| crystal | system | theory | Si-Si distance (bond to the leaving group) [Å] | magnitude of the imaginary frequency [cm-1] |
|---|---|---|---|---|
| the second transition state in the aqueous cleavage of the Si-Si bond of Si(OH)3-SiH(SiH3)2 (a cluster model of silicon) by F⁻ | 3 further explicit waters, etchant at 1 mol/L, associative path; at this point: Si-Si breaks | B3LYP-D4/C-PCM | 2.781 | 76 |